Relaxed structures from a DFT study of a Si dangling bond (backed by three C) near the interface of SiO2 on 4H-SiC(11-20)

They can include metastable forms and reference structures, such as a clean host or a free molecule. Learned potentials proposed many of the starting structures, and made any amorphous part.

A reaction's end (C80H5O57Si106, charge +1), relaxed in r2SCAN:
248
Lattice="10.6618 0 0 0 10.0772 0 0.455 0.5969 26.1351" pbc="T T T"
C 8.106 2.121 0.515
Si 2.807 0.167 0.617
C 2.825 2.087 0.582
C 6.422 9.526 0.609
Si 8.122 0.219 0.705
Si 4.573 5.196 0.71
C 4.554 7.086 0.655
C 10.052 7.23 0.736
Si 6.346 7.631 0.655
Si 1.022 2.643 0.763
Si 6.332 2.732 0.761
C 0.935 4.539 0.771
C 6.339 4.604 0.808
Si 9.923 5.361 0.775
C 1.089 9.523 0.753
Si 1.178 7.679 0.882
Si 9.023 2.738 2.127
Si 0.128 0.181 2.218
Si 5.45 0.159 2.155
Si 3.7 2.678 2.178
C 3.687 4.562 2.234
C 7.271 7.116 2.218
Si 3.721 7.722 2.245
Si 9.048 7.78 2.227
C 3.677 9.626 2.193
C 9.016 9.667 2.224
C 5.464 2.047 2.253
C 0.121 2.065 2.258
C 9.029 4.629 2.261
Si 1.914 5.172 2.279
Si 7.25 5.232 2.299
C 1.984 7.042 2.368
Si 2.803 0.176 3.743
C 2.796 2.069 3.737
C 8.135 2.097 3.716
C 6.358 9.625 3.723
Si 8.129 0.204 3.751
Si 1.014 2.689 3.786
Si 6.353 2.691 3.775
C 1.018 4.571 3.812
C 6.351 4.581 3.808
Si 4.579 5.209 3.774
Si 9.912 5.222 3.797
C 4.612 7.109 3.776
C 9.916 7.124 3.781
Si 1.037 7.728 3.816
Si 6.38 7.741 3.76
C 1.029 9.618 3.761
Si 0.135 0.177 5.301
Si 5.466 0.176 5.28
C 0.13 2.067 5.322
C 5.465 2.069 5.313
Si 3.687 2.692 5.285
Si 9.018 2.702 5.283
C 3.689 4.583 5.315
C 9.02 4.589 5.326
Si 1.915 5.212 5.329
Si 7.243 5.218 5.327
C 1.923 7.107 5.346
C 7.252 7.114 5.312
Si 3.7 7.733 5.308
Si 9.024 7.743 5.31
C 3.69 9.622 5.294
C 9.014 9.634 5.299
Si 2.8 0.177 6.834
Si 8.128 0.182 6.836
C 2.798 2.072 6.833
C 8.128 2.075 6.834
Si 6.351 2.696 6.848
Si 4.58 5.216 6.848
Si 6.359 7.738 6.842
C 1.022 9.624 6.848
C 6.352 9.626 6.836
Si 1.019 2.695 6.853
C 1.024 4.582 6.867
C 6.354 4.586 6.863
Si 9.911 5.218 6.852
C 4.584 7.111 6.854
C 9.913 7.115 6.854
Si 1.029 7.736 6.861
C 5.46 2.074 8.395
C 10.79 2.071 8.402
Si 3.684 2.697 8.368
Si 9.014 2.697 8.376
C 3.692 4.587 8.392
C 9.021 4.585 8.388
Si 1.916 5.214 8.393
Si 7.246 5.218 8.388
C 1.918 7.109 8.4
C 7.245 7.114 8.39
Si 3.693 7.735 8.386
Si 9.022 7.738 8.383
C 3.686 9.623 8.386
C 9.014 9.626 8.386
Si 5.462 10.257 8.377
Si 10.791 10.255 8.381
C 2.792 2.073 9.906
C 8.119 2.071 9.923
Si 1.013 2.692 9.94
Si 6.346 2.698 9.932
C 1.028 4.58 9.938
C 6.359 4.588 9.932
Si 4.587 5.222 9.92
Si 9.914 5.213 9.912
C 4.586 7.116 9.938
C 9.915 7.11 9.925
Si 1.028 7.734 9.92
Si 6.36 7.742 9.922
C 1.016 9.624 9.927
C 6.343 9.63 9.932
Si 2.794 10.255 9.918
Si 8.121 10.255 9.919
Si 3.677 2.703 11.425
C 9.028 4.58 11.448
C 5.449 2.082 11.493
C 10.768 2.065 11.504
Si 9.001 2.69 11.453
C 3.706 4.593 11.468
Si 1.929 5.208 11.46
Si 7.256 5.222 11.452
C 1.929 7.101 11.455
C 7.257 7.118 11.465
Si 3.692 7.741 11.465
Si 9.035 7.737 11.456
C 3.679 9.623 11.482
C 9.002 9.621 11.468
Si 10.776 10.248 11.456
Si 5.453 10.267 11.47
C 2.736 2.067 12.907
C 8.089 2.051 12.999
Si 1.002 2.707 13.041
Si 6.342 2.717 13.036
C 1.06 4.581 13.014
C 6.382 4.601 13.01
Si 4.608 5.196 13.002
Si 9.941 5.219 12.954
C 4.613 7.13 13.014
C 9.945 7.103 12.993
Si 1.056 7.715 12.976
Si 6.387 7.758 12.996
C 1.003 9.599 12.993
C 6.319 9.643 13.025
Si 8.109 10.23 13.015
Si 2.74 10.274 12.972
Si 3.579 2.68 14.403
Si 8.979 2.722 14.444
C 9.051 4.6 14.473
Si 7.308 5.279 14.493
C 1.988 7.047 14.496
C 7.286 7.141 14.524
Si 9.043 7.68 14.532
C 9.039 9.539 14.517
Si 10.746 10.215 14.501
C 10.723 2.021 14.588
C 5.359 2.076 14.561
C 3.746 4.548 14.578
Si 1.935 5.205 14.558
Si 3.8 7.362 14.632
Si 5.468 10.258 14.592
C 3.602 9.979 14.674
H 3.241 0.708 15.315
H 8.547 9.915 15.424
O 3.319 8.811 15.511
H 2.811 2.345 15.622
O 0.961 4.947 15.829
O 9.782 6.908 15.841
O 4.854 6.984 15.831
O 6.085 9.366 15.832
O 0.837 9.537 15.809
O 5.403 2.669 15.908
O 6.495 4.906 15.854
Si 10.024 5.273 15.919
Si 1.693 8.184 15.91
O 8.434 2.323 15.955
O 0.32 2.375 16.013
Si 5.004 4.287 16.016
Si 6.33 7.736 16.008
Si 9.659 2.772 16.956
O 9.585 4.397 17.219
O 1.631 7.503 17.341
O 4.371 4.62 17.443
O 7.011 7.445 17.443
O 9.64 2.03 18.349
Si 7.191 8.09 18.942
Si 4.565 4.284 19.011
Si 1.727 7.764 18.952
O 8.617 8.869 18.983
O 3.3 8.071 19.136
O 5.864 9.001 19.118
O 3.942 2.847 19.307
O 0.622 8.891 19.311
O 6.136 4.277 19.356
O 3.786 10.45 19.586
Si 4.415 9.011 19.831
Si 9.318 2.091 19.935
O 3.797 5.372 19.9
O 1.426 6.46 19.86
Si 9.846 9.192 20.012
O 7.769 2.417 20.197
O 7.225 7.055 20.166
Si 3.307 1.726 20.254
O 1.706 1.914 20.26
O 9.716 0.643 20.481
O 10.192 3.197 20.715
Si 6.877 3.669 20.669
Si 2.499 5.681 20.812
Si 1.008 2.939 21.303
O 7.743 4.838 21.349
O 1.806 4.343 21.361
O 9.749 8.373 21.388
O 4.571 8.613 21.383
Si 7.193 6.327 21.616
O 5.78 3.237 21.747
O 3.719 1.746 21.81
O 3.027 6.581 22.052
O 5.672 6.354 22.179
Si 4.417 7.355 22.394
Si 4.999 2.187 22.676
O 8.137 6.982 22.749
O 1.014 2.287 22.791
Si 9.008 8.34 22.823
O 5.917 0.91 22.975
O 8.009 9.57 23.118
Si 7.209 0.654 23.915
O 8.085 2.025 23.919
O 4.421 7.911 23.904
O 4.536 2.884 24.043
O 10.046 3.775 24.039
O 10.154 8.279 23.966
Si 0.861 3.13 24.163
O 2.229 4.017 24.331
O 7.594 4.563 24.428
Si 8.648 3.305 24.737
Si 3.642 3.667 25.119
Si 3.968 8.361 25.377
Si 10.311 8.985 25.404
O 6.484 10.468 25.372
O 4.322 5.097 25.523
Si 7.772 5.798 25.498
O 7.453 7.423 25.461
O 0.975 9.962 25.526
O 3.879 10 25.48
O 9.154 10.117 25.519
O 0.76 2.455 25.636
H 6.016 2.884 25.735
O 9.382 5.655 25.674
O 2.48 7.75 25.7
H 1.918 5.532 26.036

A reaction's end (C80H5O57Si106, charge +1), relaxed in r2SCAN:
248
Lattice="10.6618 0 0 0 10.0772 0 0.455 0.5969 26.1351" pbc="T T T"
C 8.103 2.129 0.514
Si 2.8 0.172 0.617
C 2.807 2.092 0.602
C 4.551 7.088 0.648
Si 6.342 7.638 0.645
C 6.418 9.533 0.595
Si 8.119 0.227 0.697
Si 4.571 5.197 0.7
C 10.049 7.237 0.731
Si 1.009 2.649 0.769
Si 6.329 2.739 0.754
C 0.931 4.546 0.771
C 6.337 4.61 0.802
Si 9.921 5.369 0.77
C 1.084 9.528 0.751
Si 1.173 7.684 0.88
Si 5.449 0.165 2.145
Si 9.018 2.745 2.125
Si 0.124 0.187 2.215
C 5.461 2.053 2.247
Si 3.696 2.684 2.179
C 3.686 4.567 2.228
C 7.27 7.123 2.208
Si 3.721 7.726 2.237
Si 9.046 7.787 2.219
C 3.677 9.63 2.189
C 9.013 9.673 2.218
C 0.113 2.07 2.261
C 9.027 4.636 2.257
Si 1.913 5.178 2.273
Si 7.25 5.239 2.291
C 1.984 7.048 2.364
Si 2.805 0.182 3.737
Si 8.13 0.21 3.745
C 2.797 2.074 3.737
C 8.135 2.103 3.714
Si 6.383 7.747 3.748
C 6.36 9.631 3.714
Si 1.016 2.695 3.782
Si 6.354 2.697 3.768
C 1.02 4.577 3.807
C 6.353 4.587 3.801
Si 4.582 5.215 3.764
Si 9.914 5.228 3.789
C 4.615 7.114 3.766
C 9.918 7.13 3.773
Si 1.039 7.735 3.811
C 1.031 9.624 3.758
Si 0.139 0.182 5.297
Si 5.471 0.181 5.271
C 0.133 2.073 5.318
C 5.47 2.074 5.308
Si 3.692 2.698 5.278
Si 9.022 2.708 5.277
C 3.694 4.588 5.306
C 9.025 4.595 5.32
Si 1.921 5.219 5.319
Si 7.249 5.223 5.317
C 1.928 7.114 5.339
C 7.259 7.119 5.3
Si 3.706 7.739 5.294
Si 9.029 7.749 5.301
C 3.695 9.627 5.286
C 9.019 9.64 5.293
Si 2.808 0.181 6.825
Si 8.136 0.186 6.829
C 2.806 2.076 6.826
C 8.136 2.08 6.831
Si 1.03 2.702 6.838
Si 6.36 2.701 6.839
Si 4.59 5.221 6.835
Si 9.919 5.225 6.843
C 4.594 7.115 6.834
C 9.922 7.121 6.845
Si 6.368 7.742 6.829
C 1.03 9.631 6.847
C 6.36 9.63 6.825
C 1.032 4.59 6.859
C 6.363 4.59 6.856
Si 1.037 7.743 6.855
C 5.475 2.076 8.389
C 10.798 2.077 8.388
Si 3.7 2.7 8.353
Si 9.021 2.706 8.37
C 3.703 4.589 8.38
C 9.033 4.592 8.382
Si 1.931 5.227 8.376
Si 7.257 5.223 8.379
C 1.93 7.121 8.394
C 7.261 7.117 8.374
Si 3.708 7.739 8.363
Si 9.034 7.743 8.374
C 3.696 9.627 8.373
C 9.024 9.633 8.379
Si 5.474 10.258 8.367
Si 10.8 10.259 8.382
C 2.81 2.071 9.894
C 8.137 2.077 9.923
Si 1.043 2.712 9.886
Si 6.364 2.7 9.924
C 1.046 4.596 9.926
C 6.375 4.588 9.925
Si 4.604 5.221 9.907
Si 9.925 5.226 9.904
C 4.603 7.112 9.896
C 9.934 7.119 9.917
Si 1.042 7.748 9.92
Si 6.38 7.74 9.905
C 1.025 9.639 9.94
C 6.359 9.629 9.918
Si 2.808 10.251 9.909
Si 8.136 10.258 9.914
Si 3.721 2.697 11.4
C 9.047 4.591 11.445
Si 1.962 5.256 11.432
C 7.292 7.115 11.441
Si 3.725 7.727 11.424
C 5.479 2.073 11.486
C 10.778 2.087 11.481
Si 9 2.71 11.458
C 3.715 4.577 11.454
Si 7.266 5.219 11.453
C 1.94 7.136 11.462
Si 9.062 7.745 11.454
C 3.689 9.616 11.459
C 9.021 9.635 11.463
Si 5.462 10.255 11.457
Si 10.796 10.252 11.489
Si 1.174 2.854 12.74
C 2.768 2.041 12.898
C 4.663 7.042 12.9
C 8.131 2.051 13.013
C 1.098 4.649 13.017
C 6.394 4.572 13.012
Si 4.616 5.166 13.005
Si 9.947 5.244 12.955
C 9.963 7.121 13.004
Si 1.08 7.749 13.028
Si 6.4 7.742 12.957
C 6.319 9.635 12.998
Si 2.775 10.223 12.995
Si 8.102 10.228 13.002
Si 6.359 2.692 13.052
C 0.997 9.649 13.06
Si 3.591 2.604 14.445
Si 3.867 7.669 14.401
Si 8.962 2.751 14.495
C 9.057 4.612 14.462
Si 7.294 5.295 14.491
C 2.084 7.171 14.539
C 7.268 7.151 14.509
Si 9.027 7.686 14.54
C 3.715 9.515 14.492
C 8.98 9.544 14.496
C 5.365 2.029 14.571
H 0.918 2.393 14.586
C 3.739 4.495 14.601
Si 2.011 5.304 14.612
Si 10.695 10.143 14.623
Si 5.453 10.21 14.593
C 10.643 1.929 14.999
H 8.464 9.9 15.397
H 2.837 2.067 15.598
O 4.764 7.249 15.736
O 0.944 4.925 15.791
O 6.455 4.964 15.848
O 9.735 6.899 15.843
O 3.026 9.465 15.801
O 6.2 9.453 15.847
O 5.413 2.662 15.903
Si 10.012 5.287 15.917
O 0.53 9.32 15.932
O 8.256 2.441 15.954
Si 5.001 4.272 16.025
Si 6.301 7.805 15.99
Si 1.804 8.329 15.996
O 10.724 2.182 16.404
Si 9.362 2.841 17.099
O 9.512 4.467 17.228
O 1.715 7.484 17.352
O 6.947 7.453 17.432
O 4.427 4.602 17.477
O 9.066 2.205 18.498
Si 7.179 8.079 18.931
Si 4.591 4.212 19.039
Si 1.766 7.712 18.957
O 8.624 8.824 18.965
O 3.337 7.994 19.205
O 5.878 9.018 19.16
O 3.901 2.798 19.286
O 0.647 8.832 19.321
O 6.159 4.106 19.418
O 3.728 10.404 19.572
O 1.452 6.39 19.836
O 3.846 5.303 19.946
Si 4.417 8.998 19.852
Si 9.863 9.16 19.981
Si 9.169 2.076 20.1
O 7.212 7.019 20.142
Si 3.265 1.684 20.24
O 1.668 1.894 20.261
O 9.75 0.626 20.404
O 7.681 2.294 20.664
O 10.152 3.172 20.757
Si 6.804 3.633 20.837
Si 2.521 5.639 20.812
Si 0.984 2.919 21.309
O 1.799 4.314 21.369
O 7.702 4.833 21.404
O 9.747 8.381 21.381
O 4.571 8.642 21.416
Si 7.178 6.339 21.614
O 3.696 1.693 21.794
O 5.626 3.355 21.881
O 3.025 6.571 22.042
O 5.664 6.377 22.185
Si 4.402 7.363 22.395
Si 4.926 2.167 22.707
O 8.126 7.004 22.739
O 1.008 2.275 22.805
Si 9.005 8.356 22.811
O 5.915 0.934 22.955
O 8.013 9.592 23.105
Si 7.201 0.67 23.899
O 8.082 2.034 23.923
O 4.403 7.905 23.91
O 10.041 3.783 24.039
O 10.148 8.288 23.959
O 4.44 2.765 24.11
Si 0.852 3.133 24.165
O 2.21 4.035 24.343
O 7.59 4.57 24.427
Si 8.644 3.314 24.736
Si 3.611 3.659 25.14
Si 3.96 8.365 25.377
Si 10.309 8.992 25.396
O 6.48 10.472 25.358
O 4.327 5.08 25.516
Si 7.769 5.806 25.491
O 7.45 7.43 25.452
O 0.975 9.967 25.523
O 3.873 10.004 25.482
O 9.155 10.125 25.515
O 0.75 2.461 25.641
H 6.014 2.89 25.727
O 9.379 5.663 25.669
O 2.473 7.752 25.701
H 1.911 5.534 26.032

A reaction's end (C80H5O57Si106, charge +1), relaxed in r2SCAN:
248
Lattice="10.6618 0 0 0 10.0772 0 0.455 0.5969 26.1351" pbc="T T T"
C 8.104 2.124 0.516
Si 2.804 0.167 0.616
C 2.822 2.09 0.586
C 6.418 9.53 0.609
Si 8.119 0.222 0.705
Si 4.571 5.199 0.711
C 4.55 7.088 0.653
C 10.048 7.233 0.736
Si 6.342 7.635 0.654
Si 1.019 2.646 0.766
Si 6.331 2.735 0.761
C 0.934 4.543 0.773
C 6.337 4.607 0.808
Si 9.921 5.364 0.775
C 1.085 9.525 0.752
Si 1.172 7.681 0.885
Si 9.022 2.742 2.128
Si 0.127 0.185 2.219
Si 5.449 0.163 2.156
Si 3.699 2.681 2.182
C 3.686 4.565 2.236
C 7.269 7.121 2.216
Si 3.719 7.725 2.244
Si 9.046 7.784 2.226
C 3.676 9.629 2.193
C 9.015 9.671 2.224
C 0.121 2.069 2.262
C 5.463 2.051 2.254
C 9.028 4.633 2.261
Si 1.913 5.176 2.281
Si 7.25 5.237 2.298
C 1.983 7.046 2.369
Si 2.804 0.181 3.745
C 2.798 2.073 3.744
C 8.137 2.102 3.717
C 6.36 9.63 3.723
Si 8.131 0.209 3.752
Si 1.016 2.694 3.79
Si 6.355 2.696 3.775
C 1.02 4.576 3.815
C 6.351 4.586 3.807
Si 4.58 5.213 3.775
Si 9.913 5.227 3.796
C 4.613 7.113 3.774
C 9.917 7.129 3.78
Si 1.038 7.733 3.819
Si 6.381 7.746 3.758
C 1.03 9.623 3.763
Si 0.139 0.183 5.305
Si 5.469 0.181 5.28
C 0.135 2.074 5.328
C 5.469 2.074 5.313
Si 3.691 2.697 5.293
Si 9.023 2.708 5.283
C 3.691 4.588 5.317
C 9.023 4.595 5.326
Si 1.917 5.218 5.332
Si 7.246 5.223 5.325
C 1.925 7.114 5.348
C 7.256 7.119 5.308
Si 3.703 7.739 5.305
Si 9.027 7.749 5.309
C 3.693 9.628 5.297
C 9.019 9.64 5.298
Si 2.806 0.183 6.84
Si 8.136 0.188 6.834
C 2.805 2.078 6.849
C 8.135 2.082 6.835
Si 6.357 2.701 6.844
Si 4.583 5.221 6.848
C 4.589 7.117 6.847
Si 6.364 7.743 6.838
C 6.359 9.63 6.834
Si 1.027 2.703 6.86
C 1.028 4.591 6.872
C 6.358 4.59 6.861
Si 9.915 5.226 6.852
C 9.918 7.122 6.853
Si 1.034 7.743 6.865
C 1.028 9.632 6.854
C 5.47 2.076 8.389
C 10.804 2.083 8.414
Si 3.694 2.701 8.388
Si 9.026 2.706 8.373
C 3.694 4.59 8.395
C 9.026 4.594 8.389
Si 1.92 5.226 8.398
Si 7.251 5.224 8.382
C 1.924 7.121 8.404
C 7.255 7.119 8.383
Si 3.7 7.743 8.377
Si 9.03 7.745 8.381
C 3.693 9.632 8.393
C 9.025 9.634 8.382
Si 5.471 10.259 8.376
Si 10.803 10.266 8.39
C 2.807 2.078 9.949
C 8.139 2.08 9.92
Si 1.035 2.712 9.949
Si 6.358 2.7 9.916
C 1.034 4.598 9.946
C 6.36 4.589 9.924
Si 4.585 5.222 9.921
Si 9.92 5.227 9.912
C 4.591 7.119 9.915
C 9.928 7.12 9.923
Si 1.037 7.749 9.93
Si 6.371 7.742 9.913
C 1.027 9.641 9.941
C 6.359 9.63 9.928
Si 2.804 10.262 9.934
Si 8.139 10.261 9.914
Si 9.037 2.707 11.441
Si 7.259 5.22 11.438
C 7.286 7.11 11.448
Si 3.703 7.741 11.44
C 5.472 2.078 11.472
C 10.812 2.102 11.521
Si 3.692 2.704 11.479
C 3.688 4.581 11.467
C 9.035 4.593 11.451
Si 1.92 5.237 11.477
C 1.928 7.132 11.476
Si 9.057 7.749 11.456
C 3.686 9.638 11.496
C 9.03 9.635 11.456
Si 5.463 10.256 11.465
Si 10.806 10.279 11.478
C 4.645 7.059 12.916
C 8.133 2.05 12.961
Si 6.42 2.711 12.963
C 6.361 4.576 12.996
Si 4.578 5.194 12.981
Si 9.933 5.252 12.964
C 9.946 7.134 13.015
Si 6.392 7.715 12.963
Si 1.062 7.79 13.014
C 6.343 9.603 12.998
C 1.013 9.663 13.034
Si 8.113 10.225 12.982
C 2.791 2.083 13.064
Si 0.997 2.752 13.089
C 1.061 4.657 13.057
Si 2.795 10.249 13.061
H 4.73 1.655 13.717
C 5.54 1.876 14.432
Si 8.956 2.737 14.438
Si 3.856 7.674 14.431
C 9.029 4.611 14.475
Si 7.278 5.245 14.477
C 7.244 7.099 14.535
C 2.046 7.29 14.55
Si 9.005 7.694 14.546
C 8.985 9.552 14.486
Si 10.69 10.232 14.534
C 10.682 2.048 14.611
C 3.619 4.666 14.578
Si 1.904 5.45 14.594
C 3.772 9.524 14.555
Si 5.556 10.103 14.628
Si 3.208 2.857 14.676
H 8.493 9.939 15.386
O 4.77 2.591 15.491
H 2.298 2.515 15.767
O 6.405 4.707 15.779
O 0.925 5.08 15.837
O 4.756 7.182 15.763
O 8.362 2.358 15.942
Si 4.851 4.364 15.924
Si 9.976 5.318 15.935
O 9.681 6.93 15.874
O 6.253 9.368 15.91
O 0.58 9.535 15.902
O 3.096 9.497 15.873
O 10.9 2.436 16.028
Si 6.303 7.725 16.026
Si 1.783 8.458 16.003
Si 9.573 2.809 16.962
O 9.528 4.432 17.226
O 4.322 4.498 17.407
O 1.64 7.607 17.353
O 6.931 7.331 17.466
O 9.556 2.053 18.346
Si 7.158 8.033 18.94
Si 4.531 4.238 19.002
Si 1.708 7.775 18.962
O 8.595 8.793 18.96
O 5.848 8.973 19.105
O 3.281 8.036 19.218
O 3.922 2.805 19.316
O 6.104 4.263 19.338
O 0.605 8.895 19.357
O 3.78 10.423 19.618
O 3.751 5.344 19.846
O 1.385 6.442 19.829
Si 9.264 2.075 19.938
Si 4.415 8.985 19.853
Si 9.804 9.16 20.005
O 7.718 2.402 20.212
O 7.181 7.031 20.191
Si 3.279 1.693 20.273
O 1.68 1.889 20.267
O 9.641 0.615 20.453
O 10.157 3.162 20.722
Si 6.834 3.664 20.668
Si 2.465 5.671 20.776
Si 0.981 2.925 21.3
O 1.775 4.333 21.337
O 7.714 4.818 21.352
O 9.698 8.355 21.389
O 4.613 8.595 21.403
Si 7.165 6.305 21.639
O 5.721 3.246 21.734
O 3.686 1.73 21.831
O 3.013 6.571 22.011
O 5.646 6.311 22.206
Si 4.401 7.331 22.394
Si 4.972 2.185 22.68
O 1.001 2.287 22.794
O 8.108 6.967 22.769
Si 8.979 8.329 22.832
O 5.909 0.922 22.972
O 7.985 9.562 23.128
Si 7.196 0.659 23.917
O 8.081 2.024 23.919
O 4.389 7.887 23.904
O 10.04 3.778 24.042
O 10.136 8.277 23.966
O 4.526 2.882 24.052
Si 0.855 3.133 24.164
O 2.223 4.021 24.331
O 7.59 4.563 24.431
Si 8.643 3.304 24.739
Si 3.634 3.671 25.124
Si 3.958 8.356 25.377
Si 10.305 8.986 25.402
O 6.475 10.477 25.375
O 4.317 5.099 25.526
Si 7.769 5.801 25.497
O 7.45 7.426 25.461
O 0.97 9.964 25.525
O 3.872 9.996 25.477
O 9.149 10.12 25.519
O 0.757 2.46 25.638
H 6.014 2.887 25.736
O 9.379 5.659 25.673
O 2.471 7.748 25.705
H 1.916 5.535 26.037

A reaction's end (C80H5O57Si106, charge +1), relaxed in HSE06:
248
Lattice="10.6618 0 0 0 10.0772 0 0.455 0.5969 26.1351" pbc="T T T"
C 8.103 2.122 0.539
Si 2.795 0.16 0.633
C 2.808 2.081 0.616
C 6.414 9.527 0.604
Si 8.116 0.218 0.719
Si 4.572 5.188 0.722
C 4.549 7.078 0.66
C 10.049 7.228 0.747
Si 6.341 7.628 0.662
Si 1.013 2.642 0.782
Si 6.33 2.733 0.774
C 0.933 4.538 0.79
C 6.336 4.602 0.83
Si 9.922 5.361 0.795
C 1.076 9.52 0.759
Si 1.172 7.677 0.899
Si 9.017 2.736 2.141
Si 0.124 0.178 2.226
Si 5.449 0.155 2.155
Si 3.695 2.674 2.191
C 3.685 4.557 2.244
C 7.272 7.116 2.223
Si 3.721 7.717 2.248
Si 9.047 7.779 2.233
C 3.676 9.621 2.2
C 9.013 9.665 2.234
C 5.46 2.043 2.261
C 0.112 2.061 2.272
C 9.028 4.627 2.276
Si 1.914 5.169 2.289
Si 7.252 5.232 2.311
C 1.987 7.038 2.379
Si 2.804 0.174 3.745
C 2.795 2.065 3.745
C 8.133 2.095 3.724
C 6.359 9.624 3.722
Si 8.129 0.203 3.756
Si 1.015 2.687 3.79
Si 6.353 2.689 3.778
C 1.02 4.568 3.819
C 6.352 4.579 3.815
Si 4.583 5.207 3.775
Si 9.916 5.222 3.803
C 4.618 7.106 3.774
C 9.921 7.122 3.783
Si 1.04 7.727 3.821
Si 6.384 7.74 3.759
C 1.031 9.616 3.766
Si 0.138 0.176 5.301
Si 5.47 0.175 5.275
C 0.131 2.066 5.323
C 5.468 2.067 5.314
Si 3.692 2.691 5.282
Si 9.021 2.702 5.283
C 3.695 4.581 5.314
C 9.025 4.588 5.329
Si 1.922 5.213 5.326
Si 7.25 5.217 5.326
C 1.931 7.107 5.346
C 7.262 7.112 5.306
Si 3.707 7.732 5.298
Si 9.03 7.742 5.308
C 3.695 9.62 5.29
C 9.02 9.633 5.299
Si 2.808 0.176 6.825
Si 8.135 0.181 6.83
C 2.804 2.07 6.827
C 8.134 2.075 6.833
Si 1.029 2.697 6.84
Si 6.359 2.695 6.841
Si 4.591 5.216 6.838
Si 9.921 5.22 6.846
C 4.596 7.109 6.835
C 9.925 7.115 6.848
Si 6.37 7.737 6.831
C 1.03 9.625 6.848
C 6.361 9.624 6.826
C 1.033 4.584 6.862
C 6.363 4.584 6.86
Si 1.038 7.737 6.857
Si 3.7 2.696 8.35
C 5.473 2.071 8.387
C 10.796 2.072 8.386
Si 9.02 2.701 8.367
C 3.704 4.585 8.38
C 9.034 4.587 8.381
Si 1.932 5.223 8.375
Si 7.259 5.219 8.378
C 1.933 7.116 8.392
C 7.263 7.113 8.372
Si 3.71 7.735 8.36
Si 9.036 7.739 8.372
C 3.697 9.623 8.37
C 9.025 9.628 8.376
Si 5.473 10.254 8.364
Si 10.8 10.255 8.379
C 2.808 2.068 9.887
C 8.135 2.073 9.916
Si 1.042 2.709 9.88
Si 6.363 2.697 9.918
C 1.046 4.593 9.922
C 6.375 4.584 9.921
Si 4.606 5.218 9.902
Si 9.927 5.223 9.898
C 4.606 7.109 9.889
C 9.937 7.116 9.911
Si 1.043 7.745 9.914
Si 6.382 7.737 9.899
C 1.025 9.636 9.933
C 6.359 9.626 9.91
Si 2.807 10.248 9.901
Si 8.135 10.255 9.907
Si 3.721 2.695 11.389
Si 8.998 2.708 11.447
C 3.716 4.576 11.445
C 9.048 4.589 11.435
Si 7.268 5.218 11.445
Si 1.964 5.256 11.422
C 7.296 7.113 11.432
Si 3.727 7.725 11.414
Si 9.064 7.744 11.443
C 3.69 9.614 11.447
Si 5.462 10.254 11.444
C 5.479 2.071 11.476
C 10.775 2.084 11.47
C 1.944 7.134 11.453
C 9.021 9.633 11.451
Si 10.795 10.25 11.476
Si 1.172 2.856 12.72
C 2.763 2.04 12.882
Si 9.949 5.245 12.94
C 4.667 7.04 12.885
Si 6.402 7.742 12.944
C 8.132 2.05 13.001
Si 6.36 2.689 13.037
C 1.098 4.649 13.005
C 6.395 4.571 13
Si 4.618 5.165 12.993
C 9.968 7.121 12.989
Si 1.084 7.75 13.015
C 0.998 9.648 13.043
C 6.319 9.634 12.981
Si 2.775 10.222 12.978
Si 8.102 10.227 12.986
Si 3.593 2.607 14.42
C 9.058 4.614 14.444
Si 3.872 7.674 14.383
Si 8.974 2.753 14.476
Si 7.294 5.298 14.476
C 2.09 7.175 14.523
C 7.27 7.154 14.496
Si 9.029 7.686 14.521
C 3.709 9.52 14.479
C 8.979 9.544 14.477
C 5.366 2.034 14.552
H 0.945 2.374 14.577
C 3.741 4.495 14.583
Si 2.014 5.308 14.593
Si 10.693 10.145 14.601
Si 5.449 10.213 14.569
C 10.658 1.934 14.977
H 8.463 9.899 15.376
H 2.849 2.071 15.582
O 4.767 7.263 15.717
O 0.948 4.938 15.769
O 6.45 4.971 15.829
O 9.735 6.9 15.821
O 3.025 9.472 15.767
O 6.202 9.461 15.819
O 8.277 2.443 15.936
O 5.423 2.663 15.863
Si 10.017 5.292 15.893
O 0.532 9.321 15.904
Si 5.004 4.266 16.004
Si 6.301 7.818 15.972
Si 1.808 8.339 15.976
O 10.737 2.192 16.37
Si 9.384 2.848 17.074
O 9.525 4.472 17.203
O 1.725 7.516 17.343
O 6.939 7.484 17.421
O 4.429 4.58 17.457
O 9.099 2.222 18.477
Si 1.748 7.728 18.949
Si 7.162 8.094 18.926
Si 4.582 4.215 19.025
O 8.601 8.843 18.978
O 3.312 8.01 19.226
O 5.854 9.018 19.165
O 3.913 2.795 19.285
O 0.62 8.834 19.309
O 6.142 4.134 19.422
O 3.713 10.414 19.581
O 1.434 6.402 19.82
O 3.813 5.303 19.911
Si 4.398 9.009 19.863
Si 9.847 9.178 19.982
Si 9.177 2.099 20.078
O 7.202 7.026 20.126
Si 3.271 1.698 20.25
O 1.679 1.921 20.279
O 9.746 0.647 20.386
O 7.688 2.328 20.626
O 10.156 3.185 20.752
Si 6.803 3.654 20.829
Si 2.506 5.656 20.792
Si 0.984 2.945 21.316
O 1.784 4.344 21.37
O 7.692 4.857 21.399
O 9.747 8.423 21.393
O 4.554 8.663 21.428
Si 7.17 6.362 21.603
O 3.716 1.705 21.798
O 5.645 3.357 21.887
O 3.022 6.584 22.017
O 5.659 6.406 22.175
Si 4.389 7.378 22.394
Si 4.939 2.181 22.718
O 8.119 7.031 22.719
O 1.008 2.307 22.811
Si 9.002 8.374 22.82
O 5.925 0.952 22.985
O 8.012 9.603 23.133
Si 7.206 0.678 23.929
O 4.376 7.896 23.916
O 8.093 2.034 23.96
O 10.139 8.292 23.973
O 4.442 2.782 24.113
O 10.042 3.784 24.071
Si 0.855 3.143 24.183
O 2.211 4.039 24.372
O 7.594 4.563 24.461
Si 8.651 3.313 24.772
Si 3.613 3.656 25.159
Si 3.951 8.355 25.39
Si 10.306 8.985 25.414
O 6.488 10.473 25.385
O 4.329 5.071 25.543
Si 7.771 5.795 25.525
O 7.448 7.413 25.477
O 3.869 9.99 25.502
O 9.152 10.115 25.541
O 0.969 9.959 25.552
O 0.758 2.458 25.652
H 6.014 2.891 25.743
O 9.377 5.65 25.701
O 2.468 7.746 25.721
H 1.91 5.529 26.051
